Simulation summary

Compound & Symmetry & Case & Theory & Surface formation energy [J/m^2] \\
\hline
As12 Ga23 P11 Si2 & P3m1 & (11$\bar{2}$0)-oriented surface & r2SCAN & 0.80 \\
Al6 Be2 Os3 Y1 & P6/mmm & (0001)-oriented surface & r2SCAN & 1.77 \\
Ag7 Bi8 Cl48 Cs16 Rh1 & Fm$\bar{3}$m & (111)-oriented surface & r2SCAN & 0.19 \\
Ti2Si2O7 & C2/m & (111) surface & r2SCAN & 1.14 \\